Calculated properties

We ran LC-ωPBE-D3(BJ)/SMD//B3LYP-D4 on the oxidative attack of H2SO5 in water on the Si–Si bond of SiH(OH)-Si at a (100)-type edge of the hydrogen-terminated Si10 cage model of silicon (3 further explicit waters, etchant at 1 mol/L, its parts already together, a second alternative to the lowest path found, multistep oxidation) (remark: this method missed its lab check) and found that its activation free energy at 25 °C (largest rise from the reactants or any earlier minimum) is 125.7 kJ mol⁻¹. We ran ωB97M-V/SMD//B3LYP-D4 on the aqueous cleavage of the Ge-O bond of Ge(OGeH3)2(OH)-OGeH3 (a cluster model of GeO2) by F⁻ (3 further explicit waters, etchant at 1 mol/L, an alternative to the lowest path found, associative path) (remark: this method missed its lab check) and found that its activation free energy at 25 °C (largest rise from the reactants or any earlier minimum) is 76.5 kJ mol⁻¹. When the Si-H bond of Si(OSiH3)2(SiH3)-H, a model cluster for native silicon oxide, oxidized by aqueous HO2⁻ (3 extra explicit H2O, [etchant] = 1 M, multistep oxidation pathway) is calculated with r²SCAN-D4/SMD//B3LYP-D4 (remark: this method missed its lab check), the activation free energy at 25 °C (largest rise from the reactants or any earlier minimum) is 19.7 kJ mol⁻¹ and the per-bond log10 TST rate (rate in s⁻¹) for 1 M etchant at T = 25 °C is 9.3. When H2O2 oxidation of the Si–H bond of the Si model cluster SiH(SiH3)(OH)–H in water (3 extra explicit H2O, [etchant] = 1 M, multistep oxidation pathway) is calculated with ωB97M-V/C-PCM//B3LYP-D4 (remark: this method missed its lab check), the activation free energy at 25 °C (largest rise from the reactants or any earlier minimum) is 129.2 kJ mol⁻¹ and the per-bond log10 TST rate (rate in s⁻¹) for 1 M etchant at T = 25 °C is -9.8. We ran r²SCAN-D4/SMD//B3LYP-D4 on the aqueous oxidation of the Si-H bond of Si(GeH3)F2-H (a cluster model of SiGe) by HO2⁻ (3 further explicit waters, etchant at 1 mol/L, multistep oxidation) (remark: this method missed its lab check) and found that its Gibbs energy of activation at 25 °C taken as the largest increase from the reactants or any preceding minimum on or off the reaction path is 26.6 kJ mol⁻¹. When Si–N bond cleavage in Si(CH3)(NH2)2-NHSiH3 (a cluster model of SiCN) by H3PO4 together with H3O⁺ in aqueous solution (3 additional explicit water molecules, 1 M preassociated etchant, associative pathway) is calculated with LC-ωPBE-D3(BJ)/SMD//B3LYP-D4 (remark: this method missed its lab check; probably overstates the barrier, as another protonated group would leave first; ωB97M-V's Si-N barriers are far below those from measured etch rates), the activation free energy at 25 °C (largest rise from the reactants or any earlier minimum) is 46.8 kJ mol⁻¹ and the log10 k (Eyring, per bond, k in s⁻¹, 25 °C, 1 M preassociated etchant) is 4.6. When the aqueous cleavage of the Si-Si bond of SiH(OH)2-SiH3 (a cluster model of silicon) by acid hydrolysis with H3O⁺ (3 further explicit waters, etchant at 1 mol/L, direct path with no adduct) is calculated with DLPNO-CCSD(T)/CBS//B3LYP-D4 plus ωB97M-V/SMD solvation (remark: this method missed its lab check; probably too high, as the hydronium must stay beside the bond), the activation free energy at 25 °C (largest rise from the reactants or any earlier minimum) is 153.6 kJ mol⁻¹ and the per-bond log10 TST rate (rate in s⁻¹) for 1 M etchant at T = 25 °C is -14.1. When the aqueous cleavage of the Si-C bond of SiF3-CH2NH2 (a cluster model of a low-k film, as made or after a plasma) by OH⁻ (1 M etchant, 3 more waters treated explicitly, associative channel) is calculated with ωB97M-V/SMD//B3LYP-D4 (remark: this method missed its lab check), the activation free energy at 25 °C (largest rise from the reactants or any earlier minimum) is 108.7 kJ mol⁻¹, the per-bond log10 TST rate (rate in s⁻¹) for 1 M etchant at T = 25 °C is -6.2 and the decimal logarithm of the second-order Eyring rate coefficient per bond in dm³ mol⁻¹ s⁻¹ at 25 °C and infinite dilution is 5.3. When HCl attack on an InF2(H2O)-OIn(OH)2(H2O) cluster representing In2O3 with In–O bond rupture in aqueous medium (3 extra explicit H2O, [preassociated etchant] = 1 M, via initial coordination of the entering group to the metal) is calculated with PBE0-D3(BJ)/SMD//B3LYP-D4 (remark: this method missed its lab check; the metal has fewer neighbors than in many solids, so may react far more easily than its film; the metal may hold too few waters; ωB97M-V's barriers on metals are below measured ones; forms with a further bridge, which can be much lower, were left out), the activation free energy at 25 °C (largest rise from the reactants or any earlier minimum) is 32.4 kJ mol⁻¹ and the log10 k (Eyring, per bond, k in s⁻¹, 25 °C, 1 M preassociated etchant) is 7.1. When the F⁻-mediated oxidation of the Si-Si linkage of cluster Si(SiH3)2F-SiH3 (silicon model) by H2O2 in H2O (3 additional explicit water molecules, 1 M preassociated etchant, stepwise oxidation) is calculated with r²SCAN-D4/SMD//B3LYP-D4 (remark: this method missed its lab check), the activation free energy at 25 °C (largest rise from the reactants or any earlier minimum) is 22.3 kJ mol⁻¹ and the log10 k (Eyring, per bond, k in s⁻¹, 25 °C, 1 M preassociated etchant) is 8.9. We ran LC-ωPBE-D3(BJ)/SMD//B3LYP-D4 on the aqueous reaction in which a water molecule, assisted by NH3, cleaves the Si-H bond of Si(OH)3-H (plus 3 explicit H2O, etchant conc. 1 M, proceeding associatively on a path other than the lowest found) (remark: this method missed its lab check) and found that its activation free energy at 25 °C (largest rise from the reactants or any earlier minimum) is 83.4 kJ mol⁻¹. When the aqueous cleavage of the Ge-Ge bond of Ge(OH)-Ge at a corner of a ten-atom cage cut from germanium and capped with H, as on a (111) face (a cluster model of germanium) by HF (1 M etchant, 3 more waters treated explicitly, associative channel) is calculated with LC-ωPBE-D3(BJ)/SMD//B3LYP-D4 (remark: this method missed its lab check; rough, as its top isn't a saddle; ωB97M-V's barriers for Ge and SiGe are far above those from measured etch rates), the activation free energy at 25 °C (largest rise from the reactants or any earlier minimum) is 155.5 kJ mol⁻¹ and the per-bond log10 TST rate (rate in s⁻¹) for 1 M etchant at T = 25 °C is -14.4.